Relaxed structures from a DFT study of Mn on Ga's site next to interstitial Li in GaN (P63mc)

They can include metastable forms and reference structures, such as a clean host or a free molecule. Learned potentials proposed many of the starting structures, and made any amorphous part.

A periodic cell (Ga149LiMnN150, charge +2, net moment 3 μB), relaxed in HSE06:
301
Lattice="15.9242 0 0 -7.9621 13.7908 0 0 0 15.534" pbc="T T T"
N 1.642 4.623 1.926
N 4.789 4.6 1.948
N 11.118 4.614 1.93
N 3.19 7.361 1.946
N 6.369 7.355 1.948
N 1.591 10.114 1.949
N 4.774 10.106 1.946
N 7.965 10.101 1.948
N 6.372 12.815 1.926
N -0.01 1.845 1.966
N 3.185 1.839 1.951
N 6.372 1.84 1.952
N 9.562 1.849 1.966
N 12.757 1.839 1.964
N -1.584 4.582 1.964
N 7.964 4.599 1.961
N -3.19 7.343 1.966
N -0.001 7.352 1.95
N 9.553 7.352 1.961
N -4.777 10.11 1.952
N -1.595 10.11 1.953
N -6.37 12.871 1.951
N -3.184 12.871 1.951
N 0.001 12.875 1.953
N 3.187 12.874 1.95
Ga 14.339 0.817 2.507
Ga 0.092 3.722 2.507
Ga 12.68 3.711 2.498
Ga 1.601 0.914 2.587
Ga 4.781 0.916 2.584
Ga 7.959 0.919 2.583
Ga 11.148 0.912 2.586
Ga 3.212 3.674 2.582
Ga 6.369 3.675 2.585
Ga 9.543 3.684 2.563
Ga -1.585 6.438 2.586
Ga 4.777 6.438 2.583
Ga 7.951 6.442 2.586
Ga 11.135 6.442 2.563
Ga 1.604 6.457 2.582
Ga -3.186 9.196 2.583
Ga 0 9.197 2.583
Ga 3.183 9.195 2.585
Ga 6.367 9.192 2.583
Ga 9.556 9.196 2.585
Ga 4.765 11.931 2.582
Ga 7.978 11.929 2.582
Ga -4.773 11.95 2.584
Ga -1.593 11.952 2.584
Ga 1.589 11.95 2.583
Li -1.564 2.741 3.79
N 1.619 0.904 4.542
N 4.788 0.918 4.538
N 7.972 0.938 4.54
N 11.134 0.911 4.542
N 14.343 0.946 4.517
N 12.794 3.645 4.514
N -0.018 3.654 4.517
N 3.184 3.673 4.536
N 6.377 3.68 4.541
N 1.586 6.429 4.535
N 4.771 6.436 4.537
N 7.948 6.443 4.54
N -1.592 6.45 4.542
N -3.196 9.176 4.54
N -0.003 9.196 4.537
N 3.182 9.195 4.538
N 6.366 9.199 4.537
N 9.556 9.186 4.541
N -4.77 11.943 4.538
N -1.592 11.951 4.538
N 1.589 11.953 4.537
N 4.779 11.961 4.535
N 7.965 11.955 4.536
N 9.599 3.739 4.583
N 11.116 6.366 4.583
Ga 0.077 1.794 5.235
Ga 3.206 1.836 5.181
Ga 6.369 1.842 5.182
Ga 9.557 1.819 5.198
Ga 12.693 1.781 5.228
Ga 1.597 4.594 5.172
Ga 4.774 4.602 5.178
Ga 7.932 4.627 5.195
Mn 11.16 4.589 5.156
Ga -1.566 4.665 5.228
Ga -3.167 7.362 5.198
Ga 0.013 7.371 5.181
Ga 3.182 7.357 5.176
Ga 6.351 7.366 5.178
Ga 9.513 7.366 5.195
Ga -4.78 10.112 5.182
Ga -1.592 10.113 5.177
Ga 1.59 10.114 5.176
Ga 4.774 10.115 5.176
Ga 7.956 10.114 5.178
Ga -6.356 12.854 5.181
Ga -3.182 12.87 5.178
Ga 0 12.871 5.177
Ga 3.177 12.852 5.181
Ga 6.374 12.869 5.172
N 11.13 4.606 7.027
N 3.186 1.839 7.131
N 6.369 1.841 7.13
N 9.554 1.842 7.134
N 12.734 1.833 7.146
N -1.59 4.604 7.146
N 1.585 4.594 7.121
N 4.772 4.599 7.127
N 7.949 4.605 7.133
N -3.188 7.353 7.134
N -0.004 7.356 7.13
N 3.179 7.356 7.126
N 6.362 7.359 7.127
N 9.541 7.362 7.133
N -4.78 10.112 7.13
N -1.595 10.112 7.127
N 1.589 10.115 7.127
N 4.773 10.118 7.126
N 7.957 10.117 7.127
N -6.369 12.87 7.131
N -3.185 12.871 7.129
N -0.001 12.874 7.127
N 3.182 12.874 7.13
N 6.368 12.879 7.121
N 0.006 1.835 7.153
Ga 1.609 0.91 7.785
Ga 4.778 0.917 7.771
Ga 7.951 0.915 7.773
Ga 11.136 0.907 7.789
Ga 14.338 0.909 7.785
Ga 0.012 3.677 7.785
Ga 3.183 3.677 7.768
Ga 6.354 3.676 7.772
Ga 9.517 3.673 7.762
Ga 12.755 3.669 7.758
Ga 1.592 6.437 7.767
Ga 4.77 6.439 7.767
Ga 7.945 6.445 7.777
Ga -1.588 6.451 7.788
Ga 11.132 6.471 7.762
Ga -3.186 9.205 7.773
Ga 0 9.198 7.769
Ga 3.181 9.196 7.765
Ga 6.363 9.198 7.767
Ga 9.548 9.208 7.772
Ga 1.588 11.95 7.769
Ga -4.775 11.952 7.771
Ga -1.594 11.953 7.767
Ga 4.776 11.952 7.767
Ga 7.961 11.954 7.768
N 1.593 0.919 9.728
N 4.777 0.919 9.72
N 7.961 0.922 9.719
N 11.144 0.921 9.727
N 14.33 0.923 9.726
N -0.004 3.677 9.726
N 3.181 3.678 9.718
N 6.368 3.678 9.719
N 9.558 3.684 9.702
N 12.727 3.685 9.698
N -1.595 6.438 9.727
N 1.589 6.434 9.717
N 4.775 6.437 9.716
N 7.958 6.438 9.72
N 11.143 6.43 9.702
N -3.187 9.193 9.719
N -0.003 9.194 9.718
N 3.182 9.195 9.715
N 6.367 9.195 9.716
N 9.553 9.195 9.719
N -4.777 11.952 9.72
N -1.593 11.952 9.718
N 1.59 11.954 9.718
N 4.776 11.955 9.717
N 7.96 11.954 9.718
Ga 0.002 1.837 10.364
Ga 3.188 1.839 10.359
Ga 6.367 1.839 10.359
Ga 9.55 1.839 10.356
Ga 12.736 1.839 10.357
Ga -1.595 4.6 10.357
Ga 1.594 4.599 10.36
Ga 4.774 4.6 10.355
Ga 7.955 4.601 10.354
Ga 11.141 4.6 10.36
Ga -3.188 7.359 10.356
Ga 0.002 7.359 10.359
Ga 3.183 7.357 10.352
Ga 6.363 7.359 10.357
Ga 9.547 7.358 10.354
Ga -4.779 10.115 10.359
Ga -1.593 10.115 10.358
Ga 1.591 10.114 10.355
Ga 4.774 10.113 10.352
Ga 7.958 10.114 10.355
Ga -6.369 12.868 10.359
Ga -3.185 12.871 10.357
Ga -0.002 12.871 10.358
Ga 3.182 12.867 10.359
Ga 6.368 12.869 10.36
N 0 1.839 12.315
N 3.186 1.838 12.31
N 6.37 1.839 12.31
N 9.554 1.841 12.306
N 12.739 1.842 12.309
N -1.596 4.596 12.309
N 1.592 4.597 12.311
N 4.779 4.598 12.306
N 7.962 4.598 12.304
N 11.146 4.597 12.309
N -3.188 7.354 12.306
N -0.003 7.356 12.309
N 3.184 7.356 12.303
N 6.369 7.355 12.308
N 9.554 7.354 12.304
N -4.778 10.112 12.31
N -1.594 10.113 12.309
N 1.59 10.114 12.307
N 4.776 10.113 12.303
N 7.962 10.111 12.306
N -6.369 12.871 12.31
N -3.185 12.871 12.309
N -0.001 12.873 12.309
N 3.183 12.873 12.309
N 6.369 12.871 12.311
Ga 1.596 0.917 12.944
Ga 4.778 0.918 12.943
Ga 7.96 0.919 12.944
Ga 11.144 0.919 12.941
Ga 14.332 0.917 12.941
Ga 0.002 3.678 12.941
Ga 3.19 3.676 12.937
Ga 6.368 3.678 12.941
Ga 9.548 3.677 12.939
Ga 12.739 3.678 12.943
Ga -1.594 6.438 12.941
Ga 1.593 6.441 12.937
Ga 4.775 6.437 12.94
Ga 7.96 6.437 12.94
Ga 11.144 6.442 12.939
Ga -3.185 9.195 12.944
Ga -0.001 9.196 12.943
Ga 3.183 9.195 12.939
Ga 6.368 9.195 12.94
Ga 9.554 9.195 12.941
Ga 4.773 11.948 12.937
Ga 7.966 11.948 12.937
Ga -4.776 11.952 12.943
Ga -1.593 11.952 12.944
Ga 1.59 11.951 12.943
N 1.593 0.919 14.901
N 4.779 0.919 14.898
N 7.965 0.921 14.901
N 11.147 0.921 14.902
N 14.333 0.913 14.904
N 0.006 3.679 14.904
N 3.194 3.675 14.891
N 6.373 3.678 14.897
N 9.549 3.676 14.895
N 12.739 3.678 14.906
N -1.594 6.435 14.902
N 1.594 6.443 14.89
N 4.777 6.436 14.894
N 7.963 6.435 14.899
N 11.145 6.441 14.895
N -3.185 9.19 14.901
N -0.001 9.194 14.897
N 3.183 9.195 14.892
N 6.369 9.194 14.894
N 9.556 9.191 14.897
N 4.771 11.947 14.89
N 7.969 11.945 14.891
N -4.776 11.95 14.898
N -1.592 11.951 14.898
N 1.591 11.953 14.897
Ga 0.005 1.836 15.523
Ga 3.189 1.838 15.528
Ga 6.37 1.839 15.529
Ga 9.553 1.838 15.529
Ga 12.74 1.832 15.52
Ga -1.586 4.599 15.52
Ga 1.613 4.608 15.5
Ga 4.782 4.599 15.526
Ga 7.957 4.599 15.527
Ga 11.135 4.604 15.493
Ga -3.185 7.357 15.529
Ga 0.003 7.359 15.526
Ga 3.188 7.36 15.525
Ga 6.366 7.357 15.526
Ga 9.55 7.358 15.527
Ga -4.777 10.113 15.529
Ga -1.592 10.114 15.53
Ga 1.592 10.113 15.528
Ga 4.774 10.108 15.525
Ga 7.962 10.108 15.526
Ga 6.371 12.848 15.5
Ga -6.367 12.868 15.528
Ga -3.184 12.87 15.53
Ga -0.001 12.87 15.53
Ga 3.183 12.867 15.526

A periodic cell (Ga149LiMnN150, charge +1, net moment 4 μB), relaxed in HSE06:
301
Lattice="15.9242 0 0 -7.9621 13.7908 0 0 0 15.534" pbc="T T T"
Ga -1.589 4.603 -0.001
N 3.194 1.772 1.928
N 3.172 7.311 1.941
N -3.201 7.363 1.948
N -0.084 7.449 1.913
N 6.405 7.374 1.928
N 9.556 7.358 1.947
N -4.785 10.115 1.948
N -1.614 10.14 1.947
N 1.586 10.115 1.949
N 7.959 10.115 1.948
N -6.376 12.863 1.948
N -3.187 12.864 1.946
N 0 12.873 1.95
N 3.186 12.874 1.95
N 0.01 1.848 1.955
N 6.373 1.837 1.951
N 9.56 1.84 1.95
N 12.746 1.844 1.952
N -1.572 4.611 1.957
N 1.668 4.58 1.973
N 4.781 4.591 1.961
N 7.968 4.597 1.95
N 11.155 4.6 1.951
N 4.762 10.098 1.952
N 6.367 12.87 1.951
Mn 1.457 6.441 2.413
Ga 3.226 3.556 2.529
Ga 4.853 6.466 2.511
Ga 1.583 0.897 2.589
Ga 4.798 0.893 2.588
Ga 7.971 0.919 2.585
Ga 11.152 0.922 2.587
Ga 14.33 0.919 2.587
Ga 0.004 3.676 2.606
Ga 6.388 3.67 2.589
Ga 9.564 3.676 2.585
Ga 12.746 3.681 2.587
Ga 7.982 6.432 2.585
Ga 11.142 6.437 2.589
Ga -1.624 6.452 2.596
Ga -3.193 9.203 2.585
Ga -0.028 9.249 2.595
Ga 3.163 9.181 2.587
Ga 6.371 9.209 2.585
Ga 9.551 9.196 2.585
Ga -4.781 11.949 2.585
Ga 4.771 11.949 2.585
Ga 7.958 11.949 2.587
Ga -1.596 11.963 2.589
Ga 1.595 11.959 2.585
Li 3.132 5.527 3.776
N 1.593 0.924 4.54
N 4.776 0.926 4.539
N 7.966 0.918 4.538
N 11.148 0.92 4.539
N 14.328 0.914 4.539
N 3.185 3.708 4.524
N 6.387 3.667 4.543
N 9.559 3.677 4.538
N 12.737 3.677 4.539
N -1.594 6.437 4.543
N 1.598 6.397 4.547
N 4.732 6.414 4.512
N 7.948 6.433 4.537
N 11.141 6.437 4.541
N -3.189 9.196 4.538
N -0.003 9.194 4.543
N 3.174 9.205 4.54
N 6.358 9.185 4.536
N 9.548 9.193 4.537
N 7.959 11.949 4.54
N -4.78 11.953 4.538
N -1.595 11.955 4.542
N 1.59 11.956 4.538
N 4.774 11.95 4.537
N -0.019 3.663 4.551
Ga -0.01 1.821 5.185
Ga 3.184 1.841 5.178
Ga 6.379 1.826 5.182
Ga 9.558 1.838 5.177
Ga 12.737 1.838 5.178
Ga -1.609 4.598 5.185
Ga 1.525 4.563 5.25
Ga 4.834 4.562 5.228
Ga 7.977 4.595 5.181
Ga 11.147 4.598 5.177
Ga 0.007 7.348 5.171
Ga 6.353 7.348 5.169
Ga -3.191 7.36 5.18
Ga 3.158 7.415 5.232
Ga 9.548 7.357 5.177
Ga -4.783 10.113 5.175
Ga -1.6 10.115 5.181
Ga 1.58 10.127 5.181
Ga 4.774 10.12 5.177
Ga 7.957 10.109 5.176
Ga -6.372 12.868 5.178
Ga -3.189 12.871 5.179
Ga -0.001 12.872 5.177
Ga 3.183 12.873 5.177
Ga 6.366 12.867 5.176
N -0.003 1.835 7.135
N 3.183 1.843 7.126
N 6.369 1.838 7.132
N 9.554 1.839 7.129
N 12.739 1.839 7.13
N -1.594 4.597 7.135
N 7.962 4.596 7.131
N 11.146 4.597 7.129
N 6.358 7.349 7.12
N -3.188 7.355 7.13
N -0.001 7.353 7.128
N 9.549 7.354 7.127
N -4.782 10.113 7.126
N -1.596 10.114 7.13
N 1.589 10.114 7.132
N 4.772 10.112 7.129
N 7.956 10.11 7.127
N -6.373 12.872 7.128
N -3.188 12.873 7.129
N -0.002 12.872 7.128
N 3.183 12.871 7.128
N 6.366 12.87 7.128
N 1.585 4.585 7.17
N 4.78 4.593 7.151
N 3.181 7.359 7.156
Ga 1.59 0.917 7.769
Ga 4.777 0.918 7.767
Ga 7.964 0.917 7.768
Ga 11.146 0.919 7.767
Ga 14.326 0.915 7.77
Ga -0.017 3.666 7.79
Ga 3.185 3.669 7.788
Ga 6.381 3.67 7.781
Ga 9.557 3.676 7.768
Ga 12.735 3.677 7.77
Ga -1.596 6.437 7.768
Ga 1.582 6.436 7.782
Ga 4.777 6.437 7.783
Ga 7.958 6.435 7.764
Ga 11.143 6.436 7.765
Ga -3.19 9.195 7.765
Ga -0.005 9.194 7.766
Ga 3.181 9.207 7.783
Ga 6.365 9.192 7.763
Ga 9.551 9.194 7.763
Ga -4.78 11.951 7.765
Ga -1.594 11.953 7.765
Ga 1.59 11.955 7.767
Ga 4.775 11.953 7.766
Ga 7.958 11.95 7.764
N 1.591 0.92 9.72
N 4.776 0.92 9.718
N 7.963 0.92 9.718
N 11.147 0.92 9.719
N 14.33 0.918 9.721
N -0.004 3.675 9.734
N 3.185 3.676 9.732
N 6.371 3.676 9.726
N 9.555 3.677 9.719
N 12.738 3.677 9.721
N -1.594 6.436 9.721
N 1.589 6.435 9.73
N 4.775 6.434 9.728
N 7.958 6.436 9.716
N 11.144 6.435 9.716
N -3.188 9.194 9.716
N -0.002 9.194 9.719
N 3.183 9.195 9.728
N 6.366 9.192 9.716
N 9.552 9.194 9.715
N -4.779 11.952 9.716
N -1.593 11.954 9.716
N 1.592 11.954 9.718
N 4.776 11.951 9.718
N 7.959 11.951 9.716
Ga -1.597 10.115 10.349
Ga -0.003 1.834 10.361
Ga 3.184 1.834 10.36
Ga 6.371 1.835 10.356
Ga 9.555 1.839 10.355
Ga 12.738 1.839 10.357
Ga -1.597 4.598 10.36
Ga 1.59 4.595 10.363
Ga 4.78 4.595 10.362
Ga 7.965 4.597 10.356
Ga 11.146 4.598 10.355
Ga -3.189 7.357 10.351
Ga -0.005 7.358 10.358
Ga 3.182 7.356 10.362
Ga 6.37 7.356 10.357
Ga 9.553 7.356 10.35
Ga -4.78 10.113 10.352
Ga 1.589 10.117 10.354
Ga 4.777 10.115 10.356
Ga 7.96 10.113 10.35
Ga -6.372 12.869 10.352
Ga -3.187 12.87 10.351
Ga -0.001 12.872 10.353
Ga 3.184 12.872 10.355
Ga 6.368 12.87 10.355
N -0.001 1.839 12.313
N 3.185 1.836 12.312
N 6.372 1.838 12.308
N 9.556 1.839 12.308
N 12.741 1.84 12.31
N -1.591 4.597 12.313
N 1.594 4.596 12.318
N 4.78 4.595 12.314
N 7.964 4.596 12.308
N 11.149 4.598 12.308
N -3.188 7.357 12.304
N -0.003 7.358 12.312
N 3.183 7.354 12.317
N 6.37 7.355 12.31
N 9.554 7.356 12.303
N -4.78 10.114 12.304
N -1.598 10.117 12.3
N 1.593 10.117 12.305
N 4.776 10.114 12.308
N 7.961 10.113 12.303
N -6.372 12.87 12.304
N -3.187 12.87 12.303
N 0 12.872 12.306
N 3.185 12.873 12.308
N 6.368 12.872 12.308
Ga 1.589 0.914 12.939
Ga 4.782 0.915 12.936
Ga 7.965 0.919 12.942
Ga 11.148 0.92 12.943
Ga 14.33 0.918 12.945
Ga -0.001 3.677 12.946
Ga 3.189 3.673 12.94
Ga 6.375 3.675 12.942
Ga 9.558 3.677 12.942
Ga 12.74 3.678 12.945
Ga -1.6 6.437 12.937
Ga 1.586 6.437 12.942
Ga 4.78 6.435 12.94
Ga 7.967 6.435 12.936
Ga 11.146 6.437 12.939
Ga -3.187 9.196 12.939
Ga -0.004 9.205 12.93
Ga 3.182 9.198 12.939
Ga 6.369 9.198 12.937
Ga 9.553 9.194 12.938
Ga -4.779 11.951 12.939
Ga -1.593 11.954 12.937
Ga 1.592 11.956 12.941
Ga 4.776 11.953 12.943
Ga 7.96 11.951 12.939
N 1.588 0.914 14.893
N 4.786 0.914 14.889
N 7.967 0.921 14.896
N 11.151 0.922 14.897
N 14.334 0.921 14.9
N 0.008 3.681 14.908
N 3.194 3.668 14.901
N 6.376 3.675 14.898
N 9.56 3.678 14.896
N 12.746 3.681 14.901
N -1.602 6.438 14.89
N 1.58 6.439 14.909
N 4.783 6.432 14.9
N 7.968 6.433 14.89
N 11.146 6.437 14.893
N -3.187 9.197 14.893
N -0.005 9.217 14.879
N 3.181 9.194 14.896
N 6.368 9.199 14.89
N 9.552 9.194 14.893
N -4.779 11.953 14.893
N -1.592 11.958 14.89
N 1.594 11.956 14.895
N 4.777 11.951 14.898
N 7.96 11.952 14.893
Ga 0.001 1.837 15.531
Ga 3.189 1.814 15.504
Ga 6.375 1.835 15.529
Ga 9.559 1.839 15.53
Ga 12.742 1.841 15.532
Ga 1.607 4.59 15.515
Ga 4.787 4.591 15.523
Ga 7.97 4.596 15.528
Ga 11.151 4.599 15.53
Ga -3.192 7.36 15.528
Ga -0.03 7.389 15.495
Ga 3.187 7.356 15.509
Ga 6.385 7.363 15.502
Ga 9.557 7.357 15.526
Ga -4.781 10.114 15.528
Ga -1.6 10.124 15.527
Ga 1.588 10.12 15.527
Ga 4.774 10.113 15.528
Ga 7.962 10.115 15.527
Ga -6.372 12.865 15.528
Ga -3.184 12.867 15.526
Ga 0 12.873 15.529
Ga 3.186 12.875 15.53
Ga 6.369 12.871 15.53

A periodic cell (Ga149LiMnN150, net moment 5 μB), relaxed in HSE06:
301
Lattice="15.9242 0 0 -7.9621 13.7908 0 0 0 15.534" pbc="T T T"
Ga -0.004 1.841 0.001
Ga 12.738 1.839 -0.001
Ga 1.591 4.588 0.012
Ga 3.192 7.36 0.012
Ga 4.773 10.115 0.001
Ga 3.184 12.872 -0.001
Ga 6.368 12.872 -0.002
N 3.197 1.767 1.93
N 1.616 4.502 1.944
N -3.228 7.359 1.948
N 3.278 7.381 1.944
N 6.437 7.38 1.93
N 9.557 7.358 1.948
N -0.185 7.461 1.875
N -4.783 10.116 1.949
N -1.617 10.148 1.948
N 7.967 10.12 1.949
N -6.373 12.863 1.949
N -3.186 12.867 1.948
N -0.009 1.824 1.954
N 6.371 1.838 1.953
N 9.554 1.838 1.951
N 12.736 1.838 1.952
N -1.591 4.598 1.952
N 4.772 4.599 1.966
N 7.963 4.595 1.953
N 11.144 4.595 1.951
N 1.592 10.111 1.952
N 4.785 10.128 1.954
N 0 12.874 1.951
N 3.183 12.874 1.952
N 6.368 12.872 1.952
Ga 3.183 3.571 2.51
Mn 1.458 6.513 2.478
Ga 4.869 6.49 2.51
Ga 1.578 0.903 2.583
Ga 4.793 0.897 2.588
Ga 7.966 0.918 2.586
Ga 11.146 0.919 2.587
Ga 14.326 0.916 2.587
Ga 0.01 3.674 2.586
Ga 6.372 3.676 2.589
Ga 9.557 3.674 2.586
Ga 12.742 3.678 2.584
Ga -1.63 6.448 2.577
Ga 7.989 6.433 2.588
Ga 11.136 6.434 2.589
Ga -3.189 9.196 2.579
Ga -0.03 9.219 2.577
Ga 3.193 9.186 2.586
Ga 6.377 9.214 2.583
Ga 9.555 9.195 2.584
Ga 1.593 11.949 2.584
Ga -4.779 11.95 2.584
Ga -1.597 11.962 2.589
Ga 4.777 11.958 2.587
Ga 7.959 11.953 2.587
Li 3.135 5.545 3.755
N 1.593 0.926 4.539
N 4.776 0.926 4.542
N 7.965 0.918 4.54
N 11.146 0.92 4.541
N 14.327 0.916 4.542
N -0.018 3.665 4.549
N 3.185 3.711 4.522
N 6.386 3.667 4.546
N 9.557 3.675 4.54
N 12.734 3.676 4.54
N -1.59 6.435 4.539
N 4.748 6.418 4.522
N 7.955 6.433 4.542
N 11.142 6.435 4.544
N -3.186 9.194 4.537
N 0.001 9.192 4.539
N 3.186 9.215 4.549
N 6.364 9.189 4.539
N 9.552 9.193 4.539
N -4.779 11.954 4.539
N -1.595 11.956 4.544
N 1.591 11.956 4.54
N 4.777 11.958 4.542
N 7.961 11.952 4.541
N 1.632 6.413 4.622
Ga -0.01 1.83 5.18
Ga 6.377 1.828 5.181
Ga 9.556 1.837 5.178
Ga 12.737 1.839 5.177
Ga 3.184 1.851 5.17
Ga -1.604 4.599 5.176
Ga 1.53 4.571 5.246
Ga 4.829 4.567 5.223
Ga 7.975 4.595 5.181
Ga 11.147 4.597 5.176
Ga 0.018 7.344 5.17
Ga 6.358 7.349 5.17
Ga -3.183 7.356 5.174
Ga 3.175 7.421 5.246
Ga 9.552 7.357 5.178
Ga -4.778 10.113 5.172
Ga -1.593 10.11 5.174
Ga 1.584 10.122 5.176
Ga 4.78 10.125 5.18
Ga 7.961 10.111 5.175
Ga -6.369 12.873 5.175
Ga -3.188 12.872 5.178
Ga -0.001 12.871 5.176
Ga 3.183 12.873 5.177
Ga 6.368 12.872 5.178
N -0.003 1.836 7.133
N 3.185 1.844 7.124
N 6.37 1.838 7.133
N 9.553 1.839 7.131
N 12.738 1.839 7.13
N -1.595 4.596 7.132
N 7.962 4.596 7.133
N 11.145 4.597 7.129
N -3.187 7.355 7.128
N -0.002 7.356 7.134
N 6.365 7.352 7.124
N 9.551 7.355 7.13
N -4.78 10.114 7.126
N -1.594 10.114 7.128
N 1.591 10.115 7.132
N 4.778 10.117 7.133
N 7.96 10.113 7.128
N -6.371 12.873 7.128
N -3.187 12.873 7.13
N -0.001 12.872 7.129
N 3.184 12.872 7.13
N 6.369 12.871 7.131
N 1.586 4.582 7.174
N 4.781 4.594 7.152
N 3.194 7.367 7.174
Ga 1.591 0.92 7.765
Ga 4.776 0.919 7.766
Ga 7.963 0.917 7.768
Ga 11.146 0.919 7.767
Ga 14.328 0.917 7.768
Ga -0.015 3.668 7.787
Ga 3.185 3.671 7.787
Ga 6.379 3.671 7.781
Ga 9.556 3.677 7.768
Ga 12.736 3.677 7.766
Ga -1.594 6.437 7.766
Ga 1.587 6.438 7.774
Ga 4.782 6.438 7.787
Ga 7.961 6.436 7.765
Ga 11.146 6.436 7.763
Ga -3.187 9.194 7.761
Ga -0.002 9.193 7.766
Ga 3.185 9.211 7.787
Ga 6.368 9.194 7.765
Ga 9.554 9.195 7.763
Ga -4.779 11.951 7.763
Ga -1.593 11.952 7.763
Ga 1.591 11.954 7.766
Ga 4.777 11.955 7.768
Ga 7.961 11.952 7.764
N 1.592 0.92 9.718
N 4.776 0.921 9.718
N 7.962 0.92 9.72
N 11.146 0.92 9.719
N 14.33 0.919 9.72
N -0.004 3.675 9.732
N 3.186 3.676 9.732
N 6.371 3.676 9.727
N 9.554 3.677 9.72
N 12.736 3.677 9.718
N -1.594 6.435 9.719
N 1.591 6.436 9.726
N 4.778 6.435 9.732
N 7.96 6.436 9.718
N 11.144 6.435 9.715
N -3.188 9.195 9.713
N -0.001 9.195 9.719
N 3.185 9.198 9.732
N 6.369 9.193 9.718
N 9.553 9.195 9.716
N -4.779 11.952 9.716
N -1.593 11.954 9.715
N 1.591 11.954 9.718
N 4.776 11.953 9.72
N 7.961 11.952 9.717
Ga -3.188 7.357 10.349
Ga -1.596 10.114 10.349
Ga -0.002 1.836 10.359
Ga 3.184 1.836 10.361
Ga 6.37 1.836 10.358
Ga 9.554 1.839 10.356
Ga 12.738 1.839 10.356
Ga -1.598 4.597 10.357
Ga 1.59 4.598 10.363
Ga 4.779 4.595 10.365
Ga 7.964 4.597 10.358
Ga 11.146 4.597 10.354
Ga -0.002 7.356 10.357
Ga 3.182 7.356 10.363
Ga 6.371 7.357 10.361
Ga 9.554 7.356 10.351
Ga -4.778 10.113 10.352
Ga 1.589 10.117 10.357
Ga 4.778 10.116 10.359
Ga 7.962 10.114 10.352
Ga -6.371 12.871 10.352
Ga -3.186 12.87 10.351
Ga -0.001 12.871 10.354
Ga 3.183 12.872 10.356
Ga 6.368 12.872 10.355
N -0.002 1.837 12.309
N 3.184 1.836 12.311
N 6.37 1.839 12.309
N 9.554 1.839 12.308
N 12.738 1.839 12.308
N -1.596 4.594 12.304
N 1.592 4.598 12.314
N 4.778 4.596 12.314
N 7.962 4.596 12.309
N 11.146 4.597 12.306
N -3.191 7.358 12.299
N -0.002 7.356 12.309
N 3.183 7.354 12.314
N 6.371 7.357 12.311
N 9.554 7.356 12.303
N -4.779 10.114 12.305
N -1.598 10.116 12.299
N 1.593 10.117 12.304
N 4.777 10.115 12.309
N 7.962 10.114 12.304
N -6.371 12.87 12.304
N -3.187 12.871 12.303
N -0.001 12.872 12.306
N 3.184 12.872 12.308
N 6.368 12.872 12.307
Ga 1.588 0.917 12.941
Ga 4.779 0.916 12.939
Ga 7.962 0.918 12.944
Ga 11.146 0.919 12.944
Ga 14.33 0.919 12.945
Ga -0.003 3.678 12.945
Ga 3.184 3.677 12.946
Ga 6.37 3.677 12.947
Ga 9.555 3.677 12.944
Ga 12.738 3.677 12.945
Ga -1.601 6.434 12.933
Ga 4.777 6.436 12.946
Ga 7.965 6.435 12.939
Ga 11.146 6.436 12.94
Ga -3.186 9.194 12.941
Ga -0.003 9.201 12.933
Ga 3.183 9.196 12.945
Ga 6.369 9.198 12.941
Ga 9.554 9.194 12.941
Ga -4.778 11.952 12.941
Ga -1.594 11.952 12.94
Ga 1.591 11.953 12.945
Ga 4.776 11.953 12.945
Ga 7.961 11.952 12.941
Ga 1.589 6.437 12.959
N 1.586 0.915 14.893
N 4.783 0.914 14.89
N 7.963 0.92 14.897
N 11.146 0.919 14.897
N 14.329 0.919 14.897
N -0.005 3.676 14.893
N 3.191 3.67 14.897
N 6.371 3.676 14.901
N 9.554 3.676 14.897
N 12.737 3.676 14.897
N -1.614 6.428 14.874
N 1.584 6.44 14.915
N 4.786 6.434 14.897
N 7.969 6.432 14.89
N 11.142 6.434 14.891
N -3.187 9.195 14.893
N -0.005 9.215 14.874
N 3.184 9.198 14.893
N 6.37 9.201 14.893
N 9.553 9.194 14.894
N -4.779 11.952 14.894
N -1.594 11.956 14.891
N 1.592 11.954 14.897
N 4.776 11.954 14.897
N 7.96 11.953 14.894
Ga 3.186 1.821 15.508
Ga 6.371 1.836 15.531
Ga 9.555 1.838 15.531
Ga -1.593 4.599 15.531
Ga 4.777 4.596 15.53
Ga 7.964 4.596 15.531
Ga 11.147 4.598 15.531
Ga -3.191 7.354 15.531
Ga -0.039 7.377 15.506
Ga 6.385 7.362 15.508
Ga 9.557 7.356 15.529
Ga -4.778 10.113 15.53
Ga -1.595 10.119 15.531
Ga 1.59 10.112 15.531
Ga 7.963 10.116 15.53
Ga -6.372 12.868 15.53
Ga -3.184 12.868 15.529
Ga -0.001 12.87 15.531
